First-principles data

Q: What does PBE0-D3(BJ) give for the gas-phase reaction BH2(iPr) → BH3 + propene (remark: not checked against measurements)?
A: The ΔH_rxn at 298 K is 139.6 kJ mol⁻¹ and the entropy change of the reaction at 298 K and 1 bar is 145 J/(mol K).

Task: estimate the transition-state theory on optB88-vdW//r2SCAN+rVV10 result for the reaction Ru(EtCp)2 → C14H17Ru* + H* (by C-H scission; Ru(EtCp)2 = bis(ethylcyclopentadienyl)ruthenium) at a full inhibitor layer of 1,3-dimethylimidazol-2-ylidene (bound by IMe → C5H7N2* + ½ H2; 3.4 per nm²), less one molecule per cell, on bare Cu(111) (1.48 nm² cell, gas at 10 Pa) (remark: not checked against measurements; an unconfirmed saddle; with estimated vibrations).
Answer: kB T² d ln k/dT for the reaction from the adsorbed state at 250 °C 1.69 eV, log10 k_fwd (k_fwd in s⁻¹, adsorbed reactant) at 250 °C -2.4, log10(k_rev/s⁻¹) at 250 °C 5.9 and log10 of the reaction probability at 250 °C -11.9

Task: estimate the a collision-limit estimate on ωB97M-V//PBE0-D3(BJ) result for the gas-phase reaction Ni(C2Me2)(CO)3 → Ni(CO)3 + butyne (C2Me2: 2-butyne, butyne: 2-butyne) (remark: not checked against measurements).
Answer: upper-limit estimate of log10(k∞ / s⁻¹) at T = 200 °C 11.9 and upper-limit estimate of log10(k∞ / s⁻¹) at T = 300 °C 12.9

Task: estimate the rev-vdW-DF2 result for the band of the symmetric Mo-F stretch of F bonded to three Mo (one mode per cell) at the reacting site before the step F* + H* → HF (earlier: HF dissociates at a bond to H) on uncovered (110) face of molybdenum (1.1 nm² cell) (remark: such values missed their lab check in r2SCAN+rVV10).
Answer: harmonic frequency 396 cm-1

Q: What does LC-ωPBE-D3(BJ)/SMD//B3LYP-D4 give for the aqueous cleavage of the Si-H bond of Si(AsH2)(SiH3)(OH)-H (a cluster model of silicon with arsenic) by OH⁻ (3 further explicit waters, etchant at 1 mol/L, associative path) (remark: this method missed its lab check)?
A: The G(reactant complex) − G(separated reactants) at 25 °C is -9.7 kJ mol⁻¹, the ΔG‡(TS1) vs. separated reactants (Si–O formation, 25 °C) is 43.0 kJ mol⁻¹, the Gibbs free energy of the first intermediate (adduct) relative to the separated reactants at 25 °C is 4.5 kJ mol⁻¹, the relative free energy of TS2 at 25 °C (Si-H cleavage, separated reactants taken as zero) is 51.9 kJ mol⁻¹, the second-intermediate free energy referenced to the free reactants (bond broken, entering group bonded to the centre, 25 °C) is 26.7 kJ mol⁻¹ and the relative free energy of the product complex (PC) at 25 °C, with the sum of the isolated reactants set to zero is -82.2 kJ mol⁻¹.

Q: What does transition-state theory on HSE06-D3(BJ)//r2SCAN+rVV10 give for the reaction O-SiH3* + H → O-SiH2* + H2 (hydrogen abstraction by a radical; following O-H* + SiH3(NiPr2) → O-SiH3* + HNiPr2; the grafted Si is bonded to one O of the surface) on (101) surface of α-cristobalite SiO2 with 4.9 Q³ silanols per nm² (1.63 nm² cell) (remark: not checked against measurements)?
A: The common logarithm of the reaction rate in s⁻¹ per open site under 1 Torr of reactant gas at 100 °C is 5.4, the common logarithm of the reaction rate in s⁻¹ per open site under 1 Torr of reactant gas at 200 °C is 5.5, the common logarithm of the reaction rate in s⁻¹ per open site under 1 Torr of reactant gas at 300 °C is 5.5 and the common logarithm of the reaction rate in s⁻¹ per open site under 1 Torr of reactant gas at 400 °C is 5.5.

Task: estimate the r2SCAN+rVV10 result for wurtzite-structure GaN containing 16.7 at.% zinc and 16.7 at.% zirconium relative to total cations ((0001) film at -2% biaxial strain, one quasi-random Ga32Zn8Zr8N48 cell) (remark: not checked against measurements).
Answer: unit-cell edge length a 3.201 angstrom and c 5.301 angstrom

Task: estimate the r2SCAN-D4//PBE0-D3(BJ) result for the gas-phase reaction GaH2(tBu) → GaH2 + tBu (remark: not checked against measurements).
Answer: reaction enthalpy for bond cleavage at 298 K 236.3 kJ mol⁻¹

Q: What does DFT-r2SCAN give for an In atom (bonded to 6 O; 2.85 Å from the defect) at interstitial H (charge -1; as a hydroxyl; nearest metals Zn at 2.5 Å, In at 2.7 Å, Ga at 2.8 Å, In at 2.8 Å and In at 3.0 Å) in amorphous 1:3:2 indium-gallium-zinc oxide (remark: not checked against measurements; a learned potential made the glass; metals trap two of the electrons, and in HSE06 such forms are almost never as stable as charge +1; includes a lasting rearrangement of the glass; without the cell's charged background, about 0.2 eV higher per unit of positive charge; with the core hole its sign may differ)?
A: The initial-state indium 1s core-electron binding energy minus its mean value in the film without defects is 0.13 eV and the In 1s BE shift (initial state only, same atom, defective minus pristine) is 0.19 eV.

Task: estimate the DFT-r2SCAN result for Al5W (P6322) (r2SCAN structure).
Answer: Fermi velocity averaged over the Fermi surface 8.19 ×10⁵ m/s

Task: estimate the RPBE//rev-vdW-DF2 result for the reaction dmpd* → CH3C(CH2)CC(CH2)CH3* + H* on Ru(10-11) (dmpd: 2,4-dimethylpentadienyl).
Answer: reaction barrier measured from the adsorbed reactant 0.33 eV

Task: estimate the LAK + Boltzmann transport result for bare, step-free MnP-type NiSi(101) surface with Si as the terminating layer (cut with its top layer 0.63 Å above the next (Si) layer, termination variant 1, primitive surface cell) (remark: the same calculation in r2SCAN missed its lab check on pure metals).
Answer: drift-momentum loss fraction 1 − p on electron scattering (specular = 0) 0.425, dρ/d(1/t) per surface in the thick-film limit, averaged over transport directions 11.45 μΩ cm nm, excess resistivity × film thickness per surface, thick-film limit, for current flow along [010] 8.36 μΩ cm nm, excess resistivity × film thickness per surface, thick-film limit, for current flow along [10-1] 14.52 μΩ cm nm, complement of the specularity parameter, 1 - p, before structural relaxation (0 for specular scattering) 0.420 and (ρ_film − ρ0)·t/2 for a thick film with two identical, totally diffuse surfaces 26.93 μΩ cm nm

Q: What does BEEF-vdW on rescaled rev-vdW-DF2 geometries give for Hf in place of one Sc atom 0.2 Å below the Al/Sc-terminated Al3Sc(111) surface (remark: the same calculation in rev-vdW-DF2 missed its lab check on pure metals)?
A: The energy to replace one scandium atom with hafnium using the elemental solids as reservoirs is 0.13 eV and the ΔE_seg (this site minus the equivalent site at 4.9 Å depth) is -0.01 eV.

Task: estimate the PBE0-D3(BJ)//ωB97X-D3(BJ) result for gaseous SiCl2(NEt2) (name: dichloro(diethylamido)silicon) (remark: not checked against measurements).
Answer: vertical ionization potential 7.62 eV, first adiabatic ionization energy 6.58 eV, VEA 1.02 eV, adiabatic electron affinity 2.14 eV and negative-ion vertical detachment energy 3.11 eV

Q: What does RPBE ΔSCF on r2SCAN+rVV10 geometries give for a C atom (in C3H9Si; bonded to 3 H and Si; one of 2 alike) of reacted SiMe3Cl (split into C3H9Si (on N and Ti) and Cl (on Ti)) on pristine TiN(100) (coverage 0.86 per nm²) (remark: its lab check passed, but had no case like this; other products may be lower)?
A: The C 1s BE (vs. EF, one-point calibration to experiment) is 285.14 eV.

Task: estimate the HSE06 on r2SCAN geometries result for Tl-doped InGaZnO4 (R3m, 25% of In sites substituted, 3.1×10²¹ cm⁻³) (crystal with Ga and Zn in separate layers, periodic array of neutral dopants, at the undoped r2SCAN lattice, no spin-orbit coupling) (remark: not checked against measurements).
Answer: number of free carriers per dopant atom in the host bands 0.00, calculated bandgap of the undoped material 2.996 eV and calculated HOMO–LUMO gap of the doped supercell over the sampled k-points 2.711 eV